First-principles data

Within HSE06 hybrid DFT, AlGa3Mg2O8 in R3m is found to have a theoretical band gap of 5.0 eV.